Formula, Symmetry, Theory, Miller ratio [pm/V]
BaAl4O7, Pmn21, r2SCAN, 0.015